Calculated properties

formula, system, theory, remark, result
H_i in a-In-Ga-Zn-O (In:Ga:Zn = 4:1:1), "Δμ = 0 relative to ½H2, EF = CBM, sample 4 with 174 atoms", hybrid DFT (HSE06), a learned potential made the glass; not checked against measurements, "formation energy at the most stable site (charge +1) -1.57 eV; formation energy at the most stable site (charge -1, counting only the hydride at -1) 0.74 eV"
rearranged a-Si3N4 slab with NH2 and NH species, "one impact of a neutral 5 eV H atom, incidence along the surface normal, impact parameter 1.12 Å with respect to N at 4.2 Å depth and 0.41 Å with respect to Si at 5.2 Å depth, surface temperature 0 K, depth counted downward from the top host atom", r2SCAN molecular dynamics, "the total energy wasn't well conserved; one trajectory, not a mean; a learned potential made the glass", gain in potential energy (at 0.3 fs) -0.02 eV; gain in potential energy (at 2.3 fs) -0.03 eV; gain in potential energy (at 4.4 fs) -0.03 eV; gain in potential energy (at 6.4 fs) -0.04 eV; gain in potential energy (at 8.4 fs) -0.05 eV; gain in potential energy (at 10.4 fs) -0.06 eV